{"formula": "tetragonal Co2WSi3", "sg": "P-4m2", "xc": "HISS+SOC", "electron effective mass [m_e]": 0.58}
{"formula": "rhombohedral YInSSe", "sg": "R3m", "xc": "r²SCAN", "electron effective mass [m_e]": 0.58}
{"formula": "trigonal KRhS2", "sg": "P-3m1", "xc": "TASK", "electron effective mass [m_e]": 0.59}
{"formula": "tetragonal CsRbCaBr4", "sg": "I4mm", "xc": "GGA-PBEsol", "electron effective mass [m_e]": 0.36}
{"formula": "GdSH", "sg": "P63/mmc", "xc": "r²SCAN", "electron effective mass [m_e]": 0.61}
{"formula": "trigonal KSbS2", "sg": "P-3m1", "xc": "HISS", "electron effective mass [m_e]": 0.25}
{"formula": "triclinic LiGaGeSeS3", "sg": "P1", "xc": "r²SCAN+D3(BJ)-ATM", "electron effective mass [m_e]": 0.96}
{"formula": "tetragonal K4TeSe", "sg": "P4/mmm", "xc": "vdW-DF3-opt2", "electron effective mass [m_e]": 0.30}
{"formula": "Na2CdI4", "sg": "I-42m", "xc": "GGA-PBEsol", "electron effective mass [m_e]": 0.43}
{"formula": "orthorhombic BaCaZnBiAs", "sg": "Cmc21", "xc": "r²SCAN", "remark": "doubtful: the gap is so narrow that the bands may be inverted", "electron effective mass [m_e]": 0.11}
{"formula": "Sc2Al3AgSe8", "sg": "Imm2", "xc": "GGA-PBEsol", "remark": "doubtful: the gap is so narrow that the bands may be inverted", "electron effective mass [m_e]": 0.15}
{"formula": "triclinic Ca3At2I4", "sg": "P-1", "xc": "rVV10", "remark": "doubtful", "electron effective mass [m_e]": 0.69}